DFT results

r2SCAN meta-GGA predicts that AsCsO3 (space group Pna2_1) has a shear modulus of 8 GPa and a Young's modulus of 22 GPa.
r2SCAN meta-GGA gives GaInPt (space group F-43m) an energy of formation of -0.6 eV per atom.
r2SCANh predicts that CaGeN3NaSr (space group C2/m) has an energy of formation of -0.7 eV per atom.
r2SCAN meta-GGA gives Ba3Ga4Zn2 (space group P-62m) an energy of formation of -0.4 eV per atom.
derived from HSE06, and from the Bethe-Salpeter equation (on r2SCAN's bands, from G0W0's gap), with any spin-orbit correction gives LiO2Sb (space group P2_1/c) (gap: G0W0) a photon energy of the first bright exciton, with its try's spin-orbit shift of 4.44 eV.
r2SCAN meta-GGA predicts that RbKHfTaON3 (space group Pbca) has a volume of 19 Å³ per atom.
r2SCAN meta-GGA gives Ti2MnCo3Sb3 (space group Imm2) a volume of 17 Å³ per atom.
r2SCAN meta-GGA gives B5La3Rh9Si (space group P-62m) a resistivity at 300 K of a square wire 8 nm wide in r2SCAN of 17.0 μΩ cm.
Boltzmann equation in PBEsol gives Mg3N2 (space group R-3c) (temperature: 300) a mean lattice thermal conductivity at 300 K by the Boltzmann equation in PBEsol of 14.49 W/(m K), a lattice thermal conductivity in its worst direction at 300 K by the Boltzmann equation in PBEsol of 13.97 W/(m K), a ratio of the best direction's lattice thermal conductivity to the worst's at 300 K by the Boltzmann equation in PBEsol of 1.11, a mean width of the phonons, as a share of their frequency, at 300 K by the Boltzmann equation in PBEsol of 1.10 % and a share of the lattice thermal conductivity that is tunnelling between modes at 300 K by the Boltzmann equation in PBEsol of 2.72 %.
r2SCAN meta-GGA predicts that the (010) facet of Al3As3SeZn (space group Pmn2_1) has an ionization potential of 5.5 eV.
r2SCAN+rVV10 predicts that the (10-3) facet of As2Cl2Zn (space group P2/m) (remark: may be polar) has a surface energy of 0.4 J/m².
r2SCAN meta-GGA gives GeNi3 (space group Pmmn) a shear modulus of 53 GPa and a Young's modulus of 148 GPa.
perturbation theory (r2SCAN+U) gives AgCuO2 (space group I4_1/a) (temperature: 600, bands: hse06, carriers: holes, doping: 19) an electronic permittivity, as AMSET was given it of 24.3.
r2SCAN+rVV10 predicts that the (012) surface of SbSiSe3 (space group P21/c) (remark: may be polar) has a surface energy of 0.4 J/m².
r2SCAN+D4 predicts that ZrTe3 (space group P21/m) has a calculated band gap of 0.0 eV. Experiment gives ZrTe3 (P21/m) a band gap of 0 eV (monoclinic, a metal, no gap).
r2SCAN meta-GGA predicts that MgO has an electronic permittivity by r2SCAN of 3.00. As measured, MgO (Fm-3m) has an electronic permittivity of 2.944 (single crystal, 300 K).
anisotropic Eliashberg theory in r2SCAN predicts that OY (space group R-3m) has a superconducting temperature by anisotropic Eliashberg theory in r2SCAN, with any correction for spin-orbit coupling of 0.0 K.
Boltzmann transport in two models of scattering (r2SCAN's bands fitted to HSE06's, with spin-orbit coupling) predicts that CsNaSn2Sb2 (space group P3m1) (temperature: 600, bands: hse06, doping: 19) has a two-signed Seebeck coefficient at 600 K of 0.0 μV/K.
r2SCAN meta-GGA predicts that Al6Ba2SnTe12 (space group C2) has a density of 4.71 g/cm³, an energy above competing phases of 18 meV/atom and a cohesive energy of 3.54 eV/atom.
anisotropic Eliashberg theory in r2SCAN predicts that B2CTa2 (space group R-3m) has a superconducting temperature by anisotropic Eliashberg theory in r2SCAN of 6.4 K.
Allen and Dynes's formula (on r2SCAN's linear response, with PBEsol's spin-orbit correction) predicts that Bi2Pd (space group Fm-3m) (spin-orbit: if heavy) has a superconducting temperature by isotropic Eliashberg theory of 0.3 K, a superconducting temperature by anisotropic Eliashberg theory in r2SCAN, with any correction for spin-orbit coupling of 0.3 K and a coherence length without defects in r2SCAN, with any correction for spin-orbit coupling of 2536 nm. Measurements on Bi2Pd (phase not stated) find a superconducting temperature of 1.7 K (half of normal resistance lost).
G0W0@r2SCAN gives B4F4H16P4 (space group Cm) a calculated excess of the least direct gap over the band gap by G0W0, before the exciton of 0.02 eV.
Boltzmann equation in r2SCAN+rVV10 predicts that zinc-blende MgSe (space group F-43m) has a share of the lattice thermal conductivity that is tunnelling between modes at 300 K by the Boltzmann equation in r2SCAN of 0.69 %, a ratio of the best direction's lattice thermal conductivity to the worst's at 300 K by the Boltzmann equation in r2SCAN of 1.00, a lattice thermal conductivity in its worst direction at 300 K by the Boltzmann equation in r2SCAN of 25.40 W/(m K), a mean width of the phonons, as a share of their frequency, in r2SCAN with dispersion forces at 300 K of 0.7 % and a mean lattice thermal conductivity at 300 K by the Boltzmann equation in r2SCAN of 25.40 W/(m K).
HSE06 hybrid DFT predicts that stannite Cu2ZnSiS4 (space group I-42m) has an energy of formation of -0.7 eV per atom.